Simulation summary

| crystal | case | theory | electron affinity [eV] |
|---|---|---|---|
| AlI3 | sheet, +2% biaxial strain in its plane | DFT (PBE) | 3.9 |